Simulation summary

r²SCAN + SOC gives intermetallic Mn5Co3 (Cmmm) a spin-only magnetisation of 1.67 T.

r²SCAN + SOC predicts that intermetallic Mn2NbAl (Fm-3m) has a spin-only magnetisation of 1.02 T.

r²SCAN + SOC predicts that eta-W6Co6C has a spin-only magnetisation of 0.70 T.

r²SCAN + SOC predicts that intermetallic MnNiPdAl (F-43m) has a spin-only magnetisation of 0.98 T.

r²SCAN + SOC gives K6VBr8 (Fm-3m) a spin-only magnetisation of 0.07 T.

r²SCAN + SOC predicts that intermetallic Ti5Mn4Al (P4/mmm) has a spin-only magnetisation of 0.19 T.

r²SCAN + SOC predicts that intermetallic Nb6VGa (Pm-3) has a spin-only magnetisation of 0.11 T.

r²SCAN + SOC gives intermetallic Mn2Ni9Zn (P4/mmm) a spin-only magnetisation of 1.06 T.